Computed values

Within PBEsol ΔSCF on HSE06 geometries, a Si atom (bonded to 3 O at 1.60 to 1.62 Å and 1 Sb at 2.63 Å; bonded to the added Sb; 0.1 Å into the Si from the interface) at a Si dangling bond (backed by three Si, a model of the Pb1 centre) with Sb in place of the Si (charge 0; 0.3 Å into the Si from the interface) in a stack of SiO₂ on (001) silicon (remark: atoms' shifts narrowly missed their lab check; one small model of the interface; the frozen core made Si's shifts 12% too large in test molecules) is found to have a BE(Si 2p) − mean BE(Si 2p inside defect-free Si) of 2.08 eV, a ΔE_init(Si 2p) relative to the mean binding energy inside the defect-free Si of 1.07 eV and a screening contribution to the Si 2p binding-energy shift with respect to the average inside the silicon without the defect of 1.01 eV.